{"compound": "breakup of surface-bound CNC(CH2)NC into adsorbed CH2CNC and CN fragments on the (0001) face of ruthenium already carrying 7.9 CH per square nanometer", "system": "1.02 nm² of surface per periodic cell", "method": "r²SCAN+rVV10//rev-vdW-DF2", "remark": "the same calculation in rev-vdW-DF2 missed its lab check on clean surfaces' barriers; the layer rearranges into a lower form than its reference; the layer has a lower arrangement that the search missed; counts from the reactant's rearranged layer", "activation barrier from the adsorbed reactant [eV]": 1.30, "reverse activation barrier from the separately adsorbed products [eV]": 1.15}
{"compound": "C2H5* → C2H4* + H* on Mo(111)", "method": "rev-vdW-DF2", "remark": "this method missed its lab check", "activation barrier from the adsorbed reactant [eV]": 0.45}